First-principles data

Within DD-r²SCAN, O on As's site next to a vacancy of Al in zinc-blende AlAs (F-43m) (in its lowest form at each charge) (remark: not checked against measurements) is found to have a lowest eigenvalue of the elastic dipole tensor in charge state -1, with the Fermi level at the VBM (positive for lattice expansion) of -22.4 eV, an elastic dipole P_mid (intermediate eigenvalue, positive for outward expansion of the crystal), charge -1, EF = VBM of -17.1 eV and a largest eigenvalue of the defect force-dipole tensor at charge -1, with the Fermi level at the valence band edge (positive when the defect expands the lattice) of -6.9 eV.
Within HSE06, the fluorine-nitrogen pair (F_O–N_O) in polar orthorhombic HfO2 (Pca21) (charge +1, spin 1/2, on the O site with 3 Hf at a mean 2.10 Å and the O site with 3 Hf at a mean 2.10 Å, about C1 symmetry, nucleus: O with 3 Hf at 2.03 to 2.17 Å, 2.63 Å from the atom with the most spin) (remark: the electron may be partly the host's own) is found to have a principal component of A(¹⁷O) with the smallest absolute value of -8.62 MHz, a ¹⁷O principal hyperfine coupling constant (middle by magnitude) of -8.66 MHz, a principal component of A(¹⁷O) with the largest absolute value of -32.2 MHz and a core-polarization contribution to the ¹⁷O isotropic hyperfine coupling constant of 6.32 MHz.